Q: What does PBE+D3(BJ) give for trigonal platinum ditelluride (#164)?
A: The lowest optical phonon at the zone centre (negative if imaginary) is 104.7 cm⁻¹.

Q: What does PBE give for trigonal Nb$_2$W (#164)?
A: The lowest optical phonon at the zone centre (negative if imaginary) is 144.9 cm⁻¹.

Q: What does PBEsol give for cubic GeO$_3$Ti?
A: The lowest optical phonon at the zone centre (negative if imaginary) is -239.6 cm⁻¹, the mean electronic relative permittivity is 9.740, the long-wavelength refractive index (mean over directions) is 3.121 and the birefringence (extraordinary less ordinary index) is 0.000.

Task: estimate the MACE-MPA-0 (machine-learned potential) result for orthorhombic GeO$_4$Sn (#65) (+5.4% shear strain between [001] and [010]).
Answer: lowest optical phonon at the zone centre (negative if imaginary) 122.8 cm⁻¹

Q: What does PBEsol give for hcp Cu (P63/mmc) (-2% biaxial strain in the (0001) plane)?
A: The lowest optical phonon at the zone centre (negative if imaginary) is 103.0 cm⁻¹.

Task: estimate the PET-OMAD-S (machine-learned potential) result for tetragonal Al$_2$RhRu$_3$Ti$_2$ (#123).
Answer: lowest optical phonon at the zone centre (negative if imaginary) 89.13 cm⁻¹

Q: What does r2SCAN give for wurtzite AlN (P63mc) (at 3 GPa)?
A: The lowest optical phonon at the zone centre (negative if imaginary) is 249.5 cm⁻¹ and the mean electronic relative permittivity is 4.179.
In the lab, AlN (P63mc) at ambient pressure shows an electronic permittivity of 4.6.

Q: What does r2SCAN give for rhombohedral SeTeZn$_2$ (#160) (+1.5% biaxial strain in the (0001) plane)?
A: The lowest optical phonon at the zone centre (negative if imaginary) is 49.63 cm⁻¹.

Q: What does PET-OMAD-S (machine-learned potential) give for SrCaCd4As4 (C2/m)?
A: The lowest optical phonon at the zone centre (negative if imaginary) is 44.82 cm⁻¹.

Q: What does r2SCAN give for γ''-iron mononitride (+1.5% biaxial strain in the (001) plane, other dimensions held)?
A: The lowest optical phonon at the zone centre (negative if imaginary) is 627.0 cm⁻¹.

Task: estimate the revPBE+D3(BJ) result for hcp gold.
Answer: lowest optical phonon at the zone centre (negative if imaginary) 44.91 cm⁻¹

Task: estimate the SevenNet-l3i5 (machine-learned potential) result for cubic La$_2$S$_6$TiV (#225).
Answer: lowest optical phonon at the zone centre (negative if imaginary) -158.1 cm⁻¹